crystal  symmetry  case  method  remark  isotropic ⁴³Ca hyperfine coupling a [MHz]  anisotropic ⁴³Ca hyperfine constant b (A∥ = a + 2b) [MHz]
α-aluminium oxide  R-3c, #167  Ca_{Al}-Hf_{Al} pair, charge +1, spin 1/2, about C1 symmetry, nucleus: Ca with 6 O at 2.06 to 2.41 Å, part of the defect, 4.07 Å from the atom with the most spin  r2SCAN on HSE06 geometries  the isotropic part lacks core polarization  -10.2  -3.85
monoclinic hafnium dioxide  P21/c, #14  Ca_{Hf}-Cu_{i} pair, charge +2, spin 1/2, about C1 symmetry, nucleus: Ca with 7 O at 2.18 to 2.39 Å and 1 Cu at 2.56 Å, part of the defect, 2.37 Å from the atom with the most spin  r2SCAN on HSE06 geometries  the isotropic part lacks core polarization  -2.04  -1.39
cubic Y2O3  Ia-3  Ca on Y's site next to Ca on Y's site, charge -1, spin 1/2, on the Y site with 6 O at a mean 2.28 Å and the Y site with 6 O at a mean 2.28 Å, about C1 symmetry, nucleus: Ca with 6 O at 2.30 to 2.49 Å, part of the defect, 2.49 Å from the atom with the most spin  PBEsol on HSE06 geometries  this charge is never the stable one; the isotropic part lacks core polarization  1.14  -0.21
4H-SiC  P63mc  Ca on Si's site, 4H polytype, charge +1, spin 3/2, on the quasi-cubic site of Si, about Cs symmetry, nucleus: Ca with 5 C at 2.24 to 2.98 Å, part of the defect, 2.25 Å from the atom with the most spin  DD-PBE0 on HSE06 geometries  a state with opposed spins is lower; the ground state is unsure; the isotropic part lacks core polarization  4.73  0.52
beta-gallia  -  Al_{Ga}-Ca_{Ga} pair, charge 0, spin 1/2, on the Ga site with 6 O at a mean 2.00 Å and the Ga site with 6 O at a mean 2.00 Å, about C1 symmetry, nucleus: Ca with 6 O at 2.14 to 2.32 Å, part of the defect, 2.32 Å from the atom with the most spin  PBEsol on HSE06 geometries  the isotropic part lacks core polarization  2.28  -0.07
wurtzite AlN  P63mc  Ca on Al's site next to a vacancy of N, charge -1, spin 1/2, about C1 symmetry, nucleus: Ca with 4 N at 2.20 to 2.95 Å, part of the defect, 2.94 Å from the atom with the most spin  HSE06  the isotropic part lacks core polarization  -2.36  -3.14